According to HSEsol, B1 ZrN has a N(E) within ~0.4 eV of E_F of 0.268 states/eV per atom.

At the mBEEF level, Zr6NO (P-31c) shows a N(E) within ~0.4 eV of E_F of 0.639 states/eV per atom.

At the DFT-PBEsol level, GaZnAu4Ce (I-4m2) shows a magnetic moment of 0.1 Bohr magnetons per atom.

At the DFT-HSE06 level, the (11-20) surface of Ba4SSe3 (R-3m) (4.6 Å film) shows a γ_surf of 0.5 J m⁻².

At the SOGGA level, a Ni7TaAs2(100) slab (I4/mmm) (t_film = 7.3 Å) shows a computed energy band gap of 0.0 eV.

According to r2SCAN+D3(BJ), neutral V_Ag in AgPdPtMg (Pmmm) (32-atom supercell, referenced to the pure elements) has an E_form of 1.6 eV.

At the DFT-PBEsol level, CsBrF2 (P6_3/mmc) (remark: doubtful) shows a hole effective mass m_h* harmonically averaged over directions of 3.241 m0.

According to r2SCAN+SOC, the (11-20) surface of MgIr2Zn6 (R-3m) (14.6 Å film) (remark: doubtful: it includes the strain energy of another functional's geometry) has a γ_surf of 1.2 J m⁻².

At the DFT-PBEsol level, neutral V_Mn in MnRbCl3 (Pm-3m) (40-atom supercell, referenced to the pure elements) shows an E_form of 1.5 eV.

At the DFT-r2SCAN level, Au_Co in AlCoMn2 (F-43m) (1/8 substitution) shows a ΔE_sub of -0.2 eV.

At the MACE-MPA-0 (machine-learned potential) level, a Pb6Se5(010) slab (C2/m) (t_film = 6.3 Å) shows a γ_surf of 0.4 J m⁻².

According to DFT-HSE06, CaMgPt2Al (I-4m2) has a computed energy band gap of 0.0 eV.

According to N12, a ScGeSe(100) slab (P4/nmm) (t_film = 7.3 Å) has an ionization energy of 4.7 eV.

According to DFT-PBEsol, a LaOH(11-20) slab (R-3m) (t_film = 6.0 Å) has an ionization energy of 3.7 eV.

According to DFT-r2SCAN, Ge_Si in TiZr4ScSi4 (P4/m) (1/16 substitution) has an a of 6.979 Å, a cell length c of 3.755 Å, an average distance from the impurity site to the 9 nearest atoms of 2.770 Å and a relative change in volume per atom of 0.264 %.

At the rVV10 level, a sheet of CuSO4 (P21/m) (2 layers) (remark: not the ground state) shows a cleaving energy of 0.3 J m⁻².